Relaxed structures from a DFT study of the aqueous cleavage of the Si-O bond of SiF-O at a bridgehead of the cage Si(OSiH2O)3SiH (a cluster model of SiO2) by H3PO4; 3 further explicit waters

They can include metastable forms and fragments. Learned potentials proposed many of the starting structures.

The reactants' complex (1 F, 16 H, 13 O, 1 P and 5 Si atoms, singlet), relaxed in B3LYP-D4 in a continuum of water:
36
pbc="F F F"
F -1.325 -2.133 2.991
Si -1.288 -1.713 1.457
O 0.224 -1.876 0.928
Si 1.16 -1.919 -0.434
O 0.296 -1.283 -1.676
Si -1.199 -0.879 -2.188
O -2.171 -2.185 -1.987
Si -2.822 -3.175 -0.851
O -2.295 -2.666 0.63
O -1.793 0.327 -1.264
Si -2.36 0.845 0.18
O -1.786 -0.169 1.371
O 1.514 3.267 1.32
P 1.895 1.747 1.015
O 0.73 1.286 0.094
O 1.737 0.944 2.347
O 3.264 1.593 0.463
O -0.523 1.251 3.566
O 0.933 1.805 -2.392
O 3.528 1.051 -2.219
H 1.449 -3.333 -0.736
H 2.384 -1.143 -0.208
H -1.17 -0.488 -3.592
H -2.348 -4.552 -1.075
H -4.29 -3.064 -0.881
H -3.831 0.728 0.173
H -1.914 2.212 0.469
H 3.635 0.095 -2.338
H 0.78 1.546 -0.901
H 0.856 1.057 2.848
H -1.158 0.807 2.973
H -0.587 0.779 4.411
H 1.887 1.546 -2.495
H 0.899 2.753 -2.596
H 2.181 3.753 1.836
H 3.506 1.187 -1.24

The products' complex (1 F, 16 H, 13 O, 1 P and 5 Si atoms, singlet), relaxed in B3LYP-D4 in a continuum of water:
36
pbc="F F F"
F -2.36 -2.142 1.467
Si -1.591 -0.989 0.679
O -1.052 -1.576 -0.709
Si -1.196 -1.763 -2.34
O -1.994 -0.477 -2.957
Si -2.136 1.139 -3.131
O -2.518 1.793 -1.688
Si -3.056 1.685 -0.15
O -2.599 0.239 0.49
O -0.726 1.773 -3.638
Si 0.858 1.877 -3.189
O 1.131 0.958 -1.859
O 0.754 1.132 3.1
P 0.766 0.545 1.671
O 0.487 1.56 0.624
O 2.123 -0.216 1.51
O -0.341 -0.601 1.654
O 1.068 -0.475 5.016
O 2.557 -1.099 -0.834
O 2.66 -2.116 3.574
H 0.16 -1.851 -2.904
H -2.001 -2.968 -2.604
H -3.177 1.43 -4.117
H -4.529 1.715 -0.133
H -2.46 2.775 0.638
H 1.685 1.32 -4.276
H 1.156 3.301 -2.926
H 0.859 0.471 3.905
H 0.85 1.254 -0.947
H 2.333 -0.592 0.563
H 0.232 -0.903 5.262
H 1.62 -1.186 4.593
H 3.495 -1.063 -1.078
H 2.111 -0.405 -1.38
H 2.286 -2.98 3.343
H 2.545 -1.567 2.771

An intermediate (1 F, 16 H, 13 O, 1 P and 5 Si atoms, singlet), relaxed in B3LYP-D4 in a continuum of water:
36
pbc="F F F"
F 0.58 -2.591 0.006
Si -0.198 -1.051 0.005
O 0.453 -0.712 -1.479
Si 0.108 0.244 -2.759
O -1.47 0.051 -3.195
Si -2.974 -0.221 -2.622
O -3.112 -1.793 -2.187
Si -2.658 -2.705 -0.885
O -1.69 -1.779 0.05
O -3.219 0.715 -1.305
Si -2.511 1.054 0.148
O -0.948 0.564 0.145
O 2.307 -0.321 3.29
P 2.054 -1.049 2.025
O 2.06 -2.609 2.271
O 3.139 -0.842 0.907
O 0.677 -0.654 1.406
O 1.262 2.192 3.234
O 3.085 1.526 -0.277
O 0.799 2.366 0.753
H 0.342 1.666 -2.438
H 0.943 -0.198 -3.891
H -3.959 0.09 -3.656
H -3.854 -3.058 -0.099
H -1.956 -3.9 -1.392
H -3.301 0.4 1.21
H -2.507 2.521 0.316
H 1.628 1.279 3.355
H 1.652 -3.086 1.517
H 3.158 0.06 0.466
H 0.453 2.225 3.769
H 0.957 2.308 1.783
H 3.837 2.098 -0.046
H 3.103 1.455 -1.246
H 0.101 1.66 0.506
H 1.663 2.096 0.313

An intermediate (1 F, 16 H, 13 O, 1 P and 5 Si atoms, singlet), relaxed in B3LYP-D4 in a continuum of water:
36
pbc="F F F"
F -0.565 -2.272 1.689
Si -0.653 -1.162 0.49
O 0.142 -1.485 -0.925
Si 0.433 -0.927 -2.43
O -0.92 -0.19 -3.015
Si -2.532 -0.071 -2.774
O -3.135 -1.562 -2.469
Si -2.915 -2.606 -1.196
O -2.172 -1.799 -0.007
O -2.804 0.9 -1.489
Si -2.695 1.032 0.145
O -1.276 0.378 0.687
O 2.973 -0.324 2.608
P 2.381 -0.777 1.251
O 2.725 -2.302 1.09
O 3.131 -0.155 0.056
O 0.9 -0.477 1.228
O 2.083 1.88 3.434
O 2.425 2.16 -0.586
O 0.509 2.466 1.298
H 1.509 0.08 -2.431
H 0.767 -2.084 -3.284
H -3.167 0.495 -3.962
H -4.247 -3.05 -0.742
H -2.109 -3.746 -1.685
H -3.864 0.396 0.778
H -2.624 2.47 0.467
H 2.783 2.549 3.503
H 2.398 -2.889 1.795
H 2.837 0.815 -0.237
H 2.628 0.596 2.976
H -0.049 3.259 1.312
H 1.688 2.367 0.048
H 2.017 2.147 -1.466
H -0.097 1.705 1.147
H 1.493 2.184 2.694

A reactant or product on its own (1 F, 10 H, 10 O, 1 P and 5 Si atoms, singlet), relaxed in B3LYP-D4 in a continuum of water:
27
pbc="F F F"
O -1.583 -3.955 0.148
P -0.783 -2.722 0.165
O 0.521 -2.885 1.011
O -1.517 -1.408 0.661
O -0.339 -2.266 -1.278
Si -0.134 -0.942 -2.213
F -0.039 -1.515 -3.696
O 1.247 -0.221 -1.848
Si 2.105 1.116 -1.411
O 1.102 2.158 -0.65
Si -0.091 2.453 0.422
O 0.256 1.735 1.838
Si 0.774 0.477 2.743
O 1.583 -0.629 1.8
O -1.488 1.852 -0.158
Si -2.356 1.115 -1.33
O -1.395 0.036 -2.124
H 0.984 -2.031 1.282
H -1.97 -1.47 1.521
H 2.622 1.771 -2.625
H 3.174 0.676 -0.498
H -0.214 3.895 0.631
H 1.682 1 3.78
H -0.384 -0.253 3.284
H 2.522 -0.502 1.584
H -2.791 2.111 -2.326
H -3.487 0.404 -0.716
